Simulation summary

SnHgCu2Se2S2 (No. 5), Sn 3d core level, reference: white tin, in space group 141 by r²SCAN => binding energy from the Fermi level 486.09 eV, binding energy shift 1.19 eV, initial state part of the shift 0.80 eV, screening part of the shift 0.39 eV
Cu2Ti (No. 63), Cu 2p core level, reference: copper, in space group 225 by r²SCAN => binding energy from the Fermi level 933.48 eV, binding energy shift 0.78 eV, initial state part of the shift 0.97 eV, screening part of the shift -0.19 eV